First-principles data

r2SCAN on HSE06 geometries predicts that a nitrogen interstitial next to iron at the gallium position (N_i–Fe_Ga) in wurtzite GaN (charge 0, spin 2, about Cs symmetry, nucleus: Fe with 5 N at 1.77 to 2.06 Å, part of the defect and with the most spin) (remark: transition-metal guests' couplings missed their lab check; the orbital term is left out, and may be large) has an A_iso(⁵⁷Fe) of -10.7 MHz and an anisotropic ⁵⁷Fe hyperfine coupling constant b (A∥ = a + 2b) of -3.68 MHz.

PBEsol on HSE06 geometries predicts that iron at the silicon position (Fe_Si) in zinc-blende SiGe (an ordered alloy, charge -2, spin 2, about Td symmetry, nucleus: Fe with 4 Ge at 2.43 Å, part of the defect and with the most spin) (remark: transition-metal guests' couplings missed their lab check; a mean over unlike nuclei or directions; the orbital term is left out, and may be large) has an A_iso(⁵⁷Fe) of -4.27 MHz and an anisotropic ⁵⁷Fe hyperfine coupling constant b (A∥ = a + 2b) of 0.00 MHz.

DD-PBE0 on HSE06 geometries predicts that lithium at the gallium position next to iron at the gallium position (Li_Ga–Fe_Ga) in β-Ga2O3 (charge -2, spin 5/2, on the Ga site with 6 O at a mean 2.00 Å and the Ga site with 6 O at a mean 2.00 Å, about C1 symmetry, nucleus: Fe with 6 O at 1.86 to 2.24 Å, part of the defect and with the most spin) (remark: transition-metal guests' couplings missed their lab check; the orbital term is left out, and may be large) has an A_iso(⁵⁷Fe) of -21.0 MHz and an anisotropic ⁵⁷Fe hyperfine coupling constant b (A∥ = a + 2b) of 0.11 MHz.

HSE06 hybrid DFT gives iron at the silicon position (Fe_Si) in zinc-blende SiC (3C polytype, charge 0, spin 2, about C3v symmetry, nucleus: Fe with 4 C at 1.97 to 1.99 Å, part of the defect and with the most spin) (remark: transition-metal guests' couplings missed their lab check; may be spin-contaminated; the orbital term is left out, and may be large) an A_iso(⁵⁷Fe) of -9.66 MHz and an anisotropic ⁵⁷Fe hyperfine coupling constant b (A∥ = a + 2b) of -2.44 MHz.